{"compound": "Si/Ti-terminated TiSi(210) with one Ti atom 3.1 Å below the surface replaced by Ag", "system": "axis convention b < c < a", "method": "BEEF-vdW on rescaled rev-vdW-DF2 geometries", "remark": "the same calculation in rev-vdW-DF2 missed its lab check on pure metals", "substitution energy (Ag taken from solid Ag, Ti returned to solid Ti) [eV]": 3.12, "segregation energy (from the like site 5.1 Å deep, negative if this site is favored) [eV]": -0.27}
{"compound": "anatase TiO2(001) ALD starting surface with 4.7 terminal hydroxyls (OH) per nm²", "system": "reaction O-H* + O-Ti(OMe)3* → (O)2Ti(OMe)2* + MeOH (later ligand exchange; following O-H* + Ti(OMe)4 → O-Ti(OMe)3* + MeOH; the grafted Ti is bonded to one O and one OH of the surface), 1.28 nm² supercell", "method": "rev-vdW-DF2//r²SCAN+rVV10", "remark": "not checked against measurements; may be largely strain", "reaction energy (to the adsorbed products, before desorption) [eV]": 0.66}
{"compound": "monolayer WSe2", "system": "one impact of a neutral 25 eV Xe atom, incidence along the surface normal, lateral distance 0.51 Å to an Se at the top and 1.48 Å to a W 1.7 Å below the top, slab temperature 0 K", "method": "RPBE on r²SCAN geometries", "remark": "not checked against measurements; one trajectory, not a mean", "lasting energy change (of the relaxed slab and whatever left it, at rest, over the untouched slab and the free projectile) [eV]": 6.35}
{"compound": "substitutional Zn on the Al site at the Σ3 (111)[1-10] symmetric tilt grain boundary of CsCl-type RhAl", "system": "one segregated atom for every 0.61 nm² of boundary", "method": "r²SCAN", "remark": "not checked against measurements", "segregation energy from a substitutional site in bulk RhAl (negative if bound) (most stable site) [eV]": -0.12}
{"compound": "AFE Pbca HfO2 containing substitutional C (3.12% of anion sites) and compensating O vacancies (3.12% of O sites)", "system": "Hf32C2O60 periodic cell, no epitaxial constraint, relaxed lattice", "method": "r²SCAN", "remark": "not checked against measurements", "shortest edge of the pseudocubic cell [Å]": 5.035, "middle edge of the pseudocubic cell [Å]": 5.086, "longest edge of the pseudocubic cell [Å]": 5.209}
{"compound": "the aqueous cleavage of the In-N bond of InCl2(H2O)-NHIn(OH)2(H2O) (a cluster model of InN) by HF2⁻", "system": "3 further explicit waters, etchant at 1 mol/L, a path on which the metal first binds the new group", "method": "ωB97M-V/SMD//B3LYP-D4", "remark": "this method missed its lab check; includes the metal's uptake of water; the metal may hold too few waters; forms with a further bridge, which can be much lower, were left out", "electronic energy of the reactant complex relative to the separated reactants [kJ/mol]": -135.0, "electronic energy of the first transition state relative to the separated reactants (In-F forms) [kJ/mol]": -104.4, "electronic energy of the intermediate relative to the separated reactants (with the bond whole and a new group other than water on the metal) [kJ/mol]": -149.9, "electronic energy of the second transition state relative to the separated reactants (In-N breaks and H transfer) [kJ/mol]": -84.4, "electronic energy of the product complex relative to the separated reactants [kJ/mol]": -162.2}
{"compound": "gaseous CoCp(C2Me2)(CO)", "system": "name: (2-butyne)(carbonyl)(cyclopentadienyl)cobalt", "method": "G0W0@ωB97X-D3(BJ)//ωB97X-D3(BJ)", "remark": "not checked against measurements", "binding energy of occupied level 19 (counted from the highest, with levels of like energy grouped) [eV]": 18.3, "binding energy of occupied level 20 (counted from the highest, with levels of like energy grouped) [eV]": 21.7, "binding energy of occupied level 21 (counted from the highest, with levels of like energy grouped) [eV]": 22.5, "binding energy of occupied level 22 (counted from the highest, with levels of like energy grouped) [eV]": 23.5, "binding energy of occupied level 23 (counted from the highest, with levels of like energy grouped) [eV]": 24.7, "binding energy of occupied level 24 (counted from the highest, with levels of like energy grouped) [eV]": 27.0}
{"compound": "(2×1)-reconstructed Ge(100) carrying one F on every dimer atom", "system": "etch step (*Ge)2(*GeF)GeF + F(g) → (*Ge)(*GeF)GeF2 + *Ge• (F• breaking the Ge-Ge back bond), 1.28 nm² supercell", "method": "r²SCAN+rVV10", "remark": "this method missed its lab check on barriers; no saddle was found; semilocal DFT tends to lower or remove radicals' barriers", "activation barrier (from the start of the path) [eV]": 0.00}
{"compound": "dinickel silicide", "space_group": "Pnma, orthorhombic", "system": "interstitial chlorine atom, P_Cl2 = 1 bar, solid solution only, compounds not considered", "method": "PBEsol on rescaled r²SCAN geometries", "remark": "not checked against measurements; the small cell strains the interstitial, raising its energy", "log10 of the solubility in Cl atoms per host atom (100 °C)": -82.4, "log10 of the solubility in Cl atoms per host atom (400 °C)": -47.9, "log10 of the solubility in Cl atoms per host atom (800 °C)": -31.9}
{"compound": "amorphous oxide with a metal composition of In:Ga:Zn = 1:4:1", "system": "Ga atom (bonded to 4 O at 1.81 to 1.87 Å) (the 3rd highest in coupling of 3 such), non-defective cell, melt-quench realization 6", "method": "r²SCAN with semicore states", "remark": "such values missed their lab check; a learned potential made the glass", "quadrupole coupling C_Q of ⁷¹Ga [MHz]": -13.3}
{"compound": "Cd-doped BAs (F-43m, 3.12% of B sites substituted, 1.1×10²¹ cm⁻³)", "system": "neutral dopants in a periodic supercell, undoped r2SCAN lattice parameters, without SOC", "method": "r²SCAN", "remark": "not checked against measurements", "Fermi level below the valence band edge [eV]": 0.318, "Fermi level below the conduction band edge [eV]": 1.384}
{"compound": "the aqueous cleavage of the Al-O bond of AlCl2(H2O)-OAl(OH)2(H2O) (a cluster model of Al2O3) by HCl", "system": "3 further explicit waters, etchant at 1 mol/L, its parts already together, a path on which the metal first binds the new group", "method": "r²SCAN-D4/SMD//B3LYP-D4", "remark": "this method missed its lab check; the metal has fewer neighbors than in many solids, so may react far more easily than its film; the metal may hold too few waters; ωB97M-V's barriers on metals are below measured ones; forms with a further bridge, which can be much lower, were left out", "Gibbs energy barrier at 25 °C (largest rise from the reactants or any minimum reached first) [kJ/mol]": 67.1, "log10 of the Eyring rate per bond in s⁻¹ (25 °C, 1 mol/L of preassociated etchant)": 1.0}
{"compound": "Ga in place of one Ti atom 2.2 Å below the Ti(0001) surface", "method": "r²SCAN+rVV10 on rescaled rev-vdW-DF2 geometries", "remark": "the same calculation in rev-vdW-DF2 missed its lab check on pure metals; magnetic, but relaxed without spin", "substitution energy (Ga taken from gaseous GaH3 minus 3/2 H2, Ti returned to solid Ti) [eV]": -2.66, "segregation energy (from the like site 4.5 Å deep, negative if this site is favored) [eV]": 0.20}
{"compound": "gas-phase proton-transfer reaction ReF6 + HCl → ReClF5 + HF", "method": "PBE0-D3(BJ)//ωB97X-D3(BJ)", "remark": "the same calculation in ωB97M-V missed its lab check on transition metals' reaction enthalpies; strong spin-orbit coupling is left out", "reaction enthalpy at 298 K [kJ/mol]": 3.0}
{"compound": "O vacancy in the interfacial region of orthorhombic HfO2(100) on amorphous SiO2", "system": "3.3 Å deep in the a-SiO2 layer measured from interface 2, bonded to 2 Si", "method": "r²SCAN", "remark": "one site in one model; the same calculation in HSE06 missed its lab check", "effective correlation energy U (charge +1) [eV]": -1.10}
{"compound": "monoclinic hafnium oxide", "space_group": "P21/c, monoclinic", "system": "interstitial nickel atom, total magnetic moment 0 μB for q = +2 and 1 μB for q = +1", "method": "DD-r²SCAN", "remark": "a lower electronic state was found; such values missed their lab check", "relaxation energy (charge +2, from the geometry of charge +1) [eV]": 1.39, "Huang Rhys factor (charge +2, from the geometry of charge +1)": 26, "effective phonon energy (charge +2, along the +2/+1 configuration coordinate) [meV]": 48, "relaxation energy (charge +1, from the geometry of charge +2) [eV]": 1.40, "Huang Rhys factor (charge +1, from the geometry of charge +2)": 29, "effective phonon energy (charge +1, along the +2/+1 configuration coordinate) [meV]": 43}
{"compound": "zincblende gallium arsenide", "space_group": "F-43m, cubic", "system": "manganese dopant on a gallium site, charge -1, spin 5/2, about Td symmetry, nucleus: As with 3 Ga at 2.42 Å and 1 Mn at 2.51 Å, 2.51 Å from the atom with the most spin, mean of 4 alike", "method": "DD-PBE0 on HSE06 geometries", "remark": "the isotropic part lacks core polarization", "isotropic ⁷⁵As hyperfine coupling a [MHz]": 6.14, "axial ⁷⁵As hyperfine coupling b (A∥ = a + 2b) [MHz]": -0.40}
{"compound": "gas-phase protonolysis TS for MoH2(O)Cl2 + H2 → MoH3(O)Cl + HCl", "system": "on the singlet potential energy surface", "method": "ωB97X-V", "H-Cl distance (forming bond) [Å]": 1.67, "H-Cl Mayer bond order (forming bond)": 0.32}
{"compound": "vapor-phase oxidative addition (OA) step NiCl2 + SiH2Cl2 → Ni(SiH2Cl)Cl3", "method": "r²SCAN-D4//ωB97X-D3(BJ)", "remark": "the same calculation in ωB97M-V missed its lab check on transition metals' reaction enthalpies; a species has a lower, rearranged form; an atom bridges the metal and another atom in the product; a species is a high-lying quintet, not what would really form", "reaction enthalpy at 298 K [kJ/mol]": 232.9}
{"compound": "a-In-Ga-Zn-O (In:Ga:Zn = 3:1:1) containing an O_i defect", "system": "site whose q = 0 relaxed structure is a peroxide, cation distances 2.23 Å (In) and 2.26 Å (In) for one O, 2.08 Å (In) and 2.14 Å (Ga) for the other", "method": "DD-PBE0", "remark": "a learned potential made the glass; not checked against measurements, and a related check on crystals missed; a single hole may be bound too weakly; one site in one model; includes a lasting rearrangement of the glass", "transition level below conduction band (0/-1) [eV]": 0.18, "transition level below conduction band (-1/-2) [eV]": 1.38, "transition level above valence band (-1/-2) [eV]": 1.80}
{"compound": "Re cluster with 4 atoms on a free-standing MoS2 single layer containing V_S at one in 16 top S sites", "system": "unreacted with the surface", "method": "GGA-PBEsol", "remark": "the same calculation in r2SCAN+rVV10 missed its lab check; rests on an intact structure that is metastable against reacting with the surface; the flat form isn't level", "energy of the heaped or upright form less the flat-lying form [eV]": -1.85}
{"compound": "third transition state in the aqueous cleavage of the Si-O bond of Si(OSiH3)(OH)2-OH (a cluster model of SiO2) by two HF", "system": "3 further explicit waters, etchant at 1 mol/L, its parts already together, associative path; at this point: Si-O breaks and H transfer", "method": "B3LYP-D4/C-PCM", "Si-O distance (bond to the leaving group) [Å]": 2.283, "magnitude of the imaginary frequency [cm-1]": 157}
{"compound": "O vacancy near the interface of La-doped HfO2/SiO2 on Si(001)", "system": "0.3 Å into the amorphous SiO2 from interface 3, the second interface of SiO2 with HfO2, total charge 0, reaction: the O vacancy + H2 → 2 H on its cations", "method": "r²SCAN+rVV10", "remark": "one path at one site in one model; not checked against measurements", "energy of the initial state relative to the neutral site alone and H2 in the gas [eV]": -0.08, "energy of the transition state relative to the neutral site alone and H2 in the gas [eV]": 0.05, "energy of the final state relative to the neutral site alone and H2 in the gas [eV]": -1.18}
{"compound": "AlN(10-10) surface with each top-layer Al capped by one NH2 and each top-layer N by one H", "system": "band of the Al-N stretch of NH2 bonded to Al and Hf (2 modes per cell) at the reacting site after the step N-H* + N-Hf(NH2)3* → (N)2Hf(NH2)2* + NH3 (earlier: HfCl4 binds at N-H and loses Cl as HCl, then NH3 replaces the grafted group's Cl with NH2, releasing HCl (three times)), 0.9 nm² surface cell", "method": "r²SCAN+rVV10", "remark": "the product may have lower forms", "harmonic wavenumber (intensity-weighted mean) [cm-1]": 630}
{"compound": "monoclinic zirconia", "system": "tungsten dopant on a zirconium site, charge -1, spin 3/2, about C1 symmetry, nucleus: O with 3 Zr at 2.09 to 2.16 Å, 2.76 Å from the atom with the most spin", "method": "HSE", "principal ¹⁷O hyperfine value (smallest in size) [MHz]": -11.8, "principal ¹⁷O hyperfine value (middle in size) [MHz]": -12.1, "principal ¹⁷O hyperfine value (largest in size) [MHz]": -16.7, "core-polarization part of the isotropic ¹⁷O hyperfine coupling [MHz]": 1.12}
{"compound": "gaseous Pt(CO)2(thf)", "system": "name: dicarbonyl(tetrahydrofuran)platinum", "method": "ωB97M-V without VV10//ωB97X-D3(BJ)", "remark": "not checked against measurements", "mean static electronic polarizability [Å³]": 17.5}
{"compound": "gallium zinc oxide (amorphous, 1 Ga per 2 Zn)", "system": "O atom (bonded to 2 Ga and 1 Zn; to 3 Ga without the defect; 1.51 Å from the defect) at an O vacancy (charge +2; the missing O was bonded to 1 Ga and 2 Zn; nearest metals Zn at 1.8 Å, Ga at 1.9 Å, Zn at 2.2 Å, Ga at 3.1 Å and Zn at 3.4 Å)", "method": "r²SCAN", "remark": "not checked against measurements; a learned potential made the glass; includes a lasting rearrangement of the glass; without the cell's charged background, about 0.2 eV higher per unit of positive charge; with the core hole its sign may differ", "initial-state O 1s binding-energy shift (relative to its element's mean in the defect-free film) [eV]": 0.55, "initial-state O 1s binding-energy shift (relative to the same atom without the defect) [eV]": -0.12}
{"compound": "(101)-oriented alpha-cristobalite SiO2 with 4.9 Q3 Si-OH surface sites per nm²", "system": "band of the O-H stretch of weakly hydrogen-bonded OH bonded to B (one mode per cell) at the reacting site before the step B-O-H* + HfCl4 → B-O-HfCl3* + HCl (earlier: BCl3 binds at O-H and loses Cl as HCl, then H2O replaces the grafted group's Cl with OH, releasing HCl (twice)), 1.6 nm² surface cell", "method": "rev-vdW-DF2", "remark": "not checked against measurements", "infrared intensity (per cell, field normal to the surface) [km/mol]": 35}
{"compound": "rutile-structured SnO2(110) after surface fluorination to 9.3 F/nm²", "system": "top Sn atom (originally bonded to 5 O and 1 F) carrying 1 PMe3, 1.29 nm² supercell", "method": "r²SCAN+rVV10", "remark": "a state may be metastable; sensitive to the slab's thickness", "Bader charge of the Sn atom [e]": 2.40, "total Bader charge of the ligands [e]": 0.52, "outward displacement of the Sn atom [Å]": 0.15, "length of the Sn atom's shortest bond to the surface [Å]": 2.08, "number of the Sn atom's remaining bonds to the surface": 5}
{"compound": "amorphous oxide with a metal composition of In:Ga:Zn = 1:1:2", "system": "In atom (neighbours O at 2.07, 2.11, 2.14, 2.15 and 2.35 Å; nearest metal Zn at 3.04 Å; 4.22 Å from the defect) at an O vacancy holding one H (charge 0; as H on metal; the missing O was bonded to 1 In, 1 Ga and 1 Zn; nearest metals In at 2.0 Å, Zn at 2.2 Å, Ga at 2.4 Å, Zn at 3.1 Å and Zn at 3.2 Å)", "method": "r²SCAN", "remark": "not checked against measurements; a learned potential made the glass; it may ionize in a larger cell; this method's Ga and In couplings were 30 to 70% too small in two measured radicals; the isotropic part lacks core polarization; this form is never the stable one in HSE06", "isotropic ¹¹⁵In hyperfine coupling [MHz]": 138, "principal ¹¹⁵In hyperfine value (smallest in size) [MHz]": 134, "principal ¹¹⁵In hyperfine value (middle in size) [MHz]": 134, "principal ¹¹⁵In hyperfine value (largest in size) [MHz]": 147}
{"compound": "GaN(10-10) surface with each top-layer Ga capped by one NH2 and each top-layer N by one H", "system": "band of the bend of NH bonded to Ga and Si (the higher in wavenumber of 2 such; one mode per cell) at the reacting site after the step N-H* + SiMe3(NMe2) → N-SiMe3* + HNMe2, 1.0 nm² surface cell", "method": "rev-vdW-DF2", "remark": "the product may have lower forms", "harmonic wavenumber [cm-1]": 1160}
{"compound": "intermediate in the aqueous cleavage of the Si-O bond of Si(CH2CH2CF3)(CH3)2-OSiH3 (a cluster model of a silylated oxide or low-k film) by HF2⁻", "system": "3 further explicit waters, etchant at 1 mol/L, associative path; at this point: adduct", "method": "B3LYP-D4/C-PCM", "Si-O distance (bond to the leaving group) [Å]": 1.917, "Si-F distance (new bond) [Å]": 1.899, "angle between the new bond and the bond to the leaving group [degrees]": 178}